DFT results

When fluorine trapped by the carbon vacancy in tantalum hemicarbide (Ta2C) [P-3m1, #164] is calculated with r2SCAN (remark: not checked against measurements), the log10 of the vacancy-to-host-atom ratio at which half of the fluorine is trapped at 100 °C is -15.3, the log10 of the vacancy-to-host-atom ratio at which half of the fluorine is trapped at 400 °C is -9.0 and the log10 of the vacancy-to-host-atom ratio at which half of the fluorine is trapped at 800 °C is -6.1.
When F trapped at a vacancy of W in W2C [P-31m] is calculated with PBEsol on rescaled r²SCAN geometries (remark: not checked against measurements), the log10 of the vacancy-to-host-atom ratio at which half of the fluorine is trapped at 100 °C is -28.3, the log10 of the vacancy-to-host-atom ratio at which half of the fluorine is trapped at 400 °C is -15.7 and the log10 of the vacancy-to-host-atom ratio at which half of the fluorine is trapped at 800 °C is -9.9.
We ran PBEsol on rescaled r²SCAN geometries on F trapped at a vacancy of N in VN [P-6m2] (remark: not checked against measurements) and found that its log10 of the vacancy-to-host-atom ratio at which half of the fluorine is trapped at 100 °C is -76.1, its log10 of the vacancy-to-host-atom ratio at which half of the fluorine is trapped at 400 °C is -42.5 and its log10 of the vacancy-to-host-atom ratio at which half of the fluorine is trapped at 800 °C is -27.0.
When F trapped at a vacancy of N in Ta4N5 [I4/m] (the lowest of the inequivalent N sites) is calculated with PBEsol on rescaled r²SCAN geometries (remark: not checked against measurements; includes the vacancy's move to another kind of site), the log10 of the vacancy-to-host-atom ratio at which half of the fluorine is trapped at 100 °C is -44.1, the log10 of the vacancy-to-host-atom ratio at which half of the fluorine is trapped at 400 °C is -24.4 and the log10 of the vacancy-to-host-atom ratio at which half of the fluorine is trapped at 800 °C is -15.2.
When fluorine trapped by the silicon vacancy in iridium monosilicide (IrSi) [Pnma, #62] is calculated with r²SCAN+rVV10 on rescaled r²SCAN geometries (remark: not checked against measurements), the log10 of the vacancy-to-host-atom ratio at which half of the fluorine is trapped at 100 °C is -32.0, the log10 of the vacancy-to-host-atom ratio at which half of the fluorine is trapped at 400 °C is -18.1 and the log10 of the vacancy-to-host-atom ratio at which half of the fluorine is trapped at 800 °C is -11.6.
When one F atom captured by the V monovacancy in vanadium monocarbide (VC) [Fm-3m, #225] is calculated with PBEsol on rescaled r²SCAN geometries (remark: not checked against measurements; run without spin, though r2SCAN would give the crystal moments; the lone vacancy reconstructs, with host C displaced off the lattice sites), the log10 of the vacancy-to-host-atom ratio at which half of the fluorine is trapped at 100 °C is -43.8, the log10 of the vacancy-to-host-atom ratio at which half of the fluorine is trapped at 400 °C is -24.0 and the log10 of the vacancy-to-host-atom ratio at which half of the fluorine is trapped at 800 °C is -14.8.
We ran PBEsol on rescaled r²SCAN geometries on fluorine trapped by the nitrogen vacancy in AlNTi2 [P63/mmc, #194] (remark: not checked against measurements) and found that its log10 of the vacancy-to-host-atom ratio at which half of the fluorine is trapped at 100 °C is -14.2, its log10 of the vacancy-to-host-atom ratio at which half of the fluorine is trapped at 400 °C is -8.0 and its log10 of the vacancy-to-host-atom ratio at which half of the fluorine is trapped at 800 °C is -5.1.
When F trapped at a vacancy of N in Ta5N6 [P63/mcm] is calculated with r²SCAN+rVV10 on rescaled r²SCAN geometries (remark: not checked against measurements; the real crystal is probably full of vacancies, unlike this ideal one), the log10 of the vacancy-to-host-atom ratio at which half of the fluorine is trapped at 100 °C is -37.3, the log10 of the vacancy-to-host-atom ratio at which half of the fluorine is trapped at 400 °C is -21.0 and the log10 of the vacancy-to-host-atom ratio at which half of the fluorine is trapped at 800 °C is -13.4.